Simulation summary

Calculations on the reaction O-H* + Ru(EtCp)2 → O-Ru(EtCp)* + EtCpH (Ru(EtCp)2 = bis(ethylcyclopentadienyl)ruthenium) at a full inhibitor layer of tris(dimethylamino)(methyl)silane (bound by SiMe(NMe2)3 + H* → SiC5H15N2* + C2H7N; 1.4 per nm²), less one molecule per cell, on amorphous SiO2 with 4.1 OH per nm² (1.45 nm² cell) with optB88-vdW//r2SCAN+rVV10 (remark: not checked against measurements; one patch of a glass that a learned potential made; the slab has a lower form) yield a TS energy relative to separated reactants of 0.55 eV, a ΔE‡ (from the adsorbed state) of 2.00 eV, a reaction energy from the separated reactants to the adsorbed products of -0.70 eV and an energy of the separated products relative to the separated reactants of 1.32 eV.